{"formula": "SrPd3O4", "sg": "Pm-3n", "xc": "r2SCAN", "calculated density [g/cm³]": 7.83, "energy above the convex hull of competing phases [meV atom⁻¹]": -87, "cohesive energy [eV per atom]": 4.49}
{"formula": "Ti2ReCoNiGa", "sg": "P3m1", "xc": "r2SCAN", "calculated density [g/cm³]": 9.70, "energy above the convex hull of competing phases [meV atom⁻¹]": 36, "cohesive energy [eV per atom]": 5.33, "D(EF) [per eV per atom]": 0.24}
{"formula": "orthorhombic Bi₂Se₃", "xc": "vdW-DF-cx", "calculated density [g/cm³]": 7.91, "energy above the convex hull of competing phases [meV atom⁻¹]": 14, "measured": "Bi2Se3 (hexagonal, R-3m): density 7.5 g/cm³ (298 K)"}
{"formula": "ScRu₂Ga", "sg": "P4/mmm", "xc": "r2SCAN", "calculated density [g/cm³]": 8.92, "energy above the convex hull of competing phases [meV atom⁻¹]": -2, "cohesive energy [eV per atom]": 5.38, "D(EF) [per eV per atom]": 0.78}
{"formula": "melilite-type Sr₂MgSi₂O₇", "xc": "r2SCAN+rVV10", "calculated density [g/cm³]": 3.72, "energy above the convex hull of competing phases [meV atom⁻¹]": -8, "cohesive energy [eV per atom]": 6.23}
{"formula": "Ni3Zn2B", "sg": "P4132", "xc": "r2SCAN", "calculated density [g/cm³]": 8.40, "energy above the convex hull of competing phases [meV atom⁻¹]": 30, "cohesive energy [eV per atom]": 4.10, "D(EF) [per eV per atom]": 0.39}
{"formula": "YPb2Ge", "sg": "Cmcm", "xc": "r2SCAN", "calculated density [g/cm³]": 8.74, "energy above the convex hull of competing phases [meV atom⁻¹]": 112, "cohesive energy [eV per atom]": 3.79, "D(EF) [per eV per atom]": 0.51}
{"formula": "HgS₈", "sg": "P1", "case": "no spin", "xc": "r2SCAN+rVV10", "calculated density [g/cm³]": 3.32, "cohesive energy [eV per atom]": 2.73}